Simulation summary

SrIr2Sn2 (space group No. 139) was studied in r2SCAN meta-GGA, where its mean atoms-in-molecules (AIM) basin volume for Sr equals 18.3 Å^3, its mean atoms-in-molecules (AIM) basin volume for Ir equals 26.5 Å^3 and its mean atoms-in-molecules (AIM) basin volume for Sn equals 20.2 Å^3.

Within r2SCAN meta-GGA, MgMnPd2 (space group No. 139) is found to have a mean atoms-in-molecules (AIM) basin volume for Mg of 5.3 Å^3, a mean atoms-in-molecules (AIM) basin volume for Mn of 12.4 Å^3 and a mean atoms-in-molecules (AIM) basin volume for Pd of 21.6 Å^3.

Within r2SCAN meta-GGA, Hf6MoZn5 (space group No. 65) is found to have a mean atoms-in-molecules (AIM) basin volume for Hf of 16.1 Å^3, a mean atoms-in-molecules (AIM) basin volume for Mo of 23.0 Å^3 and a mean atoms-in-molecules (AIM) basin volume for Zn of 18.9 Å^3.

Within r2SCAN meta-GGA, ZnRuTeO6 (space group No. 102) is found to have a mean atoms-in-molecules (AIM) basin volume for Zn of 8.2 Å^3, a mean atoms-in-molecules (AIM) basin volume for Ru of 10.7 Å^3, a mean atoms-in-molecules (AIM) basin volume for Te of 9.1 Å^3 and a mean atoms-in-molecules (AIM) basin volume for O of 11.7 Å^3.

Within r2SCAN meta-GGA, Y3RhSn3Ge2 (space group No. 189) is found to have a mean atoms-in-molecules (AIM) basin volume for Y of 16.8 Å^3, a mean atoms-in-molecules (AIM) basin volume for Rh of 21.7 Å^3, a mean atoms-in-molecules (AIM) basin volume for Sn of 25.3 Å^3 and a mean atoms-in-molecules (AIM) basin volume for Ge of 27.7 Å^3.

Within r2SCAN meta-GGA, Nb2V4C3P3 (space group No. 15) is found to have a mean atoms-in-molecules (AIM) basin volume for Nb of 11.5 Å^3, a mean atoms-in-molecules (AIM) basin volume for V of 8.6 Å^3, a mean atoms-in-molecules (AIM) basin volume for C of 11.3 Å^3 and a mean atoms-in-molecules (AIM) basin volume for P of 17.4 Å^3.

Ba2YTi3O8 (space group No. 123) was studied in r2SCAN+U, where its mean atoms-in-molecules (AIM) basin volume for Ba equals 21.0 Å^3, its mean atoms-in-molecules (AIM) basin volume for Y equals 12.8 Å^3, its mean atoms-in-molecules (AIM) basin volume for Ti equals 8.8 Å^3 and its mean atoms-in-molecules (AIM) basin volume for O equals 12.6 Å^3.

C4H6O2S2 (space group No. 2) was studied in r2SCAN+rVV10, where its mean atoms-in-molecules (AIM) basin volume for C equals 7.4 Å^3, its mean atoms-in-molecules (AIM) basin volume for H equals 5.1 Å^3, its mean atoms-in-molecules (AIM) basin volume for O equals 17.2 Å^3 and its mean atoms-in-molecules (AIM) basin volume for S equals 25.1 Å^3.

Within r2SCAN meta-GGA, YF3 (space group No. 194) is found to have a mean atoms-in-molecules (AIM) basin volume for Y of 11.5 Å^3 and a mean atoms-in-molecules (AIM) basin volume for F of 11.5 Å^3.

Within r2SCAN+rVV10, KPtPS4 (space group No. 140) is found to have a mean atoms-in-molecules (AIM) basin volume for K of 20.6 Å^3, a mean atoms-in-molecules (AIM) basin volume for Pt of 26.3 Å^3, a mean atoms-in-molecules (AIM) basin volume for P of 10.9 Å^3 and a mean atoms-in-molecules (AIM) basin volume for S of 29.2 Å^3.

Within r2SCAN+U, KCo(HCO2)3 (space group No. 15) is found to have a mean atoms-in-molecules (AIM) basin volume for K of 19.6 Å^3, a mean atoms-in-molecules (AIM) basin volume for Co of 9.4 Å^3, a mean atoms-in-molecules (AIM) basin volume for H of 6.3 Å^3, a mean atoms-in-molecules (AIM) basin volume for C of 6.0 Å^3 and a mean atoms-in-molecules (AIM) basin volume for O of 16.0 Å^3.

Within r2SCAN+rVV10, Ag2InGaTe4 (space group No. 82) is found to have a mean atoms-in-molecules (AIM) basin volume for Ag of 25.3 Å^3, a mean atoms-in-molecules (AIM) basin volume for In of 24.6 Å^3, a mean atoms-in-molecules (AIM) basin volume for Ga of 18.2 Å^3 and a mean atoms-in-molecules (AIM) basin volume for Te of 40.2 Å^3.

Tl2ThI4Cl2 (space group No. 12) was studied in r2SCAN+rVV10, where its mean atoms-in-molecules (AIM) basin volume for Tl equals 35.0 Å^3, its mean atoms-in-molecules (AIM) basin volume for Th equals 21.7 Å^3, its mean atoms-in-molecules (AIM) basin volume for I equals 46.9 Å^3 and its mean atoms-in-molecules (AIM) basin volume for Cl equals 32.0 Å^3.

ZnMnGe2O6 (space group No. 15) was studied in r2SCAN+U, where its mean atoms-in-molecules (AIM) basin volume for Zn equals 10.9 Å^3, its mean atoms-in-molecules (AIM) basin volume for Mn equals 10.1 Å^3, its mean atoms-in-molecules (AIM) basin volume for Ge equals 7.8 Å^3 and its mean atoms-in-molecules (AIM) basin volume for O equals 14.4 Å^3.

NaBa2ReO6 (space group Fm-3m) was studied in r2SCAN meta-GGA, where its mean atoms-in-molecules (AIM) basin volume for Na equals 7.0 Å^3, its mean atoms-in-molecules (AIM) basin volume for Ba equals 22.8 Å^3, its mean atoms-in-molecules (AIM) basin volume for Re equals 8.3 Å^3 and its mean atoms-in-molecules (AIM) basin volume for O equals 13.6 Å^3.

C12H11Cl2HgNO3 (space group No. 2) was studied in r2SCAN+rVV10, where its mean atoms-in-molecules (AIM) basin volume for N equals 13.4 Å^3, its mean atoms-in-molecules (AIM) basin volume for H equals 6.0 Å^3, its mean atoms-in-molecules (AIM) basin volume for Hg equals 22.5 Å^3, its mean atoms-in-molecules (AIM) basin volume for C equals 9.2 Å^3, its mean atoms-in-molecules (AIM) basin volume for O equals 14.5 Å^3 and its mean atoms-in-molecules (AIM) basin volume for Cl equals 31.5 Å^3.

Pt2InGe (space group No. 59) was studied in r2SCAN meta-GGA, where its mean atoms-in-molecules (AIM) basin volume for Pt equals 21.3 Å^3, its mean atoms-in-molecules (AIM) basin volume for In equals 17.7 Å^3 and its mean atoms-in-molecules (AIM) basin volume for Ge equals 13.8 Å^3.

Mn2VSe3 (space group No. 11) was studied in r2SCAN+rVV10, where its mean atoms-in-molecules (AIM) basin volume for Mn equals 13.5 Å^3, its mean atoms-in-molecules (AIM) basin volume for V equals 11.8 Å^3 and its mean atoms-in-molecules (AIM) basin volume for Se equals 29.8 Å^3.

C14H12Cl2F3NO5 (space group No. 1) was studied in r2SCAN+rVV10, where its mean atoms-in-molecules (AIM) basin volume for C equals 7.8 Å^3, its mean atoms-in-molecules (AIM) basin volume for H equals 6.0 Å^3, its mean atoms-in-molecules (AIM) basin volume for O equals 15.2 Å^3, its mean atoms-in-molecules (AIM) basin volume for N equals 13.2 Å^3, its mean atoms-in-molecules (AIM) basin volume for Cl equals 29.7 Å^3 and its mean atoms-in-molecules (AIM) basin volume for F equals 15.7 Å^3.

Within r2SCAN+rVV10, Cs2Rb2BeSb2 (space group No. 166) is found to have a mean atoms-in-molecules (AIM) basin volume for Cs of 42.5 Å^3, a mean atoms-in-molecules (AIM) basin volume for Rb of 34.9 Å^3, a mean atoms-in-molecules (AIM) basin volume for Be of 6.0 Å^3 and a mean atoms-in-molecules (AIM) basin volume for Sb of 72.3 Å^3.

Within r2SCAN meta-GGA, Fe2CoRh (space group P4/mmm) is found to have a mean atoms-in-molecules (AIM) basin volume for Fe of 10.7 Å^3, a mean atoms-in-molecules (AIM) basin volume for Co of 12.1 Å^3 and a mean atoms-in-molecules (AIM) basin volume for Rh of 16.2 Å^3.

Ba2MgAg4Al3 (space group P-4m2) was studied in r2SCAN meta-GGA, where its mean atoms-in-molecules (AIM) basin volume for Ba equals 27.4 Å^3, its mean atoms-in-molecules (AIM) basin volume for Mg equals 9.1 Å^3, its mean atoms-in-molecules (AIM) basin volume for Ag equals 31.4 Å^3 and its mean atoms-in-molecules (AIM) basin volume for Al equals 17.9 Å^3.

Within r2SCAN+rVV10, Fr2CdBr2Cl2 (space group No. 139) is found to have a mean atoms-in-molecules (AIM) basin volume for Fr of 42.6 Å^3, a mean atoms-in-molecules (AIM) basin volume for Cd of 16.2 Å^3, a mean atoms-in-molecules (AIM) basin volume for Br of 42.4 Å^3 and a mean atoms-in-molecules (AIM) basin volume for Cl of 29.1 Å^3.

Within r2SCAN+rVV10, Cs3RbAu2Bi2 (space group No. 6) is found to have a mean atoms-in-molecules (AIM) basin volume for Cs of 41.2 Å^3, a mean atoms-in-molecules (AIM) basin volume for Rb of 32.3 Å^3, a mean atoms-in-molecules (AIM) basin volume for Au of 36.3 Å^3 and a mean atoms-in-molecules (AIM) basin volume for Bi of 51.9 Å^3.

Within r2SCAN+rVV10, C18H8F2S2 (space group P21/c) is found to have a mean atoms-in-molecules (AIM) basin volume for C of 10.1 Å^3, a mean atoms-in-molecules (AIM) basin volume for H of 6.6 Å^3, a mean atoms-in-molecules (AIM) basin volume for S of 25.5 Å^3 and a mean atoms-in-molecules (AIM) basin volume for F of 15.6 Å^3.

Within r2SCAN+rVV10, C8H14N4O6P2 (space group No. 2) is found to have a mean atoms-in-molecules (AIM) basin volume for C of 10.3 Å^3, a mean atoms-in-molecules (AIM) basin volume for H of 4.4 Å^3, a mean atoms-in-molecules (AIM) basin volume for P of 3.4 Å^3, a mean atoms-in-molecules (AIM) basin volume for O of 17.7 Å^3 and a mean atoms-in-molecules (AIM) basin volume for N of 12.3 Å^3.

LaSc2Fe (space group P4/mmm) was studied in r2SCAN meta-GGA, where its mean atoms-in-molecules (AIM) basin volume for La equals 36.1 Å^3, its mean atoms-in-molecules (AIM) basin volume for Sc equals 15.3 Å^3 and its mean atoms-in-molecules (AIM) basin volume for Fe equals 27.9 Å^3.

Within r2SCAN+U, Rb7EuFe6O2(PO4)8 (space group No. 2) is found to have a mean atoms-in-molecules (AIM) basin volume for Rb of 27.0 Å^3, a mean atoms-in-molecules (AIM) basin volume for Eu of 15.5 Å^3, a mean atoms-in-molecules (AIM) basin volume for Fe of 8.3 Å^3, a mean atoms-in-molecules (AIM) basin volume for P of 2.8 Å^3 and a mean atoms-in-molecules (AIM) basin volume for O of 16.1 Å^3.

Ti5AgSb3 (space group No. 193) was studied in r2SCAN meta-GGA, where its mean atoms-in-molecules (AIM) basin volume for Ti equals 12.1 Å^3, its mean atoms-in-molecules (AIM) basin volume for Ag equals 19.8 Å^3 and its mean atoms-in-molecules (AIM) basin volume for Sb equals 28.1 Å^3.

Rb4Hg3F10 (space group No. 139) was studied in r2SCAN meta-GGA, where its mean atoms-in-molecules (AIM) basin volume for Rb equals 27.1 Å^3, its mean atoms-in-molecules (AIM) basin volume for Hg equals 17.4 Å^3 and its mean atoms-in-molecules (AIM) basin volume for F equals 16.5 Å^3.

Within r2SCAN meta-GGA, austenitic Ni2FeGa is found to have a mean atoms-in-molecules (AIM) basin volume for Ni of 12.0 Å^3, a mean atoms-in-molecules (AIM) basin volume for Fe of 10.6 Å^3 and a mean atoms-in-molecules (AIM) basin volume for Ga of 11.9 Å^3.

RbNaTeBr6 (space group No. 149) was studied in r2SCAN+rVV10, where its mean atoms-in-molecules (AIM) basin volume for Rb equals 29.6 Å^3, its mean atoms-in-molecules (AIM) basin volume for Na equals 9.4 Å^3, its mean atoms-in-molecules (AIM) basin volume for Te equals 19.7 Å^3 and its mean atoms-in-molecules (AIM) basin volume for Br equals 43.1 Å^3.